At the B2GP-PLYP-D3(BJ)//ωB97X-D3(BJ) level, the gas-phase dissociative ionization e⁻ + AsCl2(NEt2) → AsCl(NEt2) + Cl⁺ + 2 e⁻ (remark: not checked against measurements) shows a 0 K thermochemical limit for the reaction of 16.15 eV.

According to HSE06 hybrid DFT, the point defect Hg_Ga in gallium nitride (GaN) (ground-state configuration in each charge state) (remark: not checked against measurements) has a relaxation volume at charge -1, Fermi level at the top of the valence band of 9.9 Å³, a relaxation volume in charge state -1 with the Fermi level at the conduction band minimum of 3.8 Å³, a strain derivative of the defect formation energy, dE_f/dε, for biaxial tension in the (001) plane, q = -1, EF at the VBM of -155 meV/% and a dE^f/dε under [100] uniaxial tension, charge state -1, EF = EV of -53 meV/%.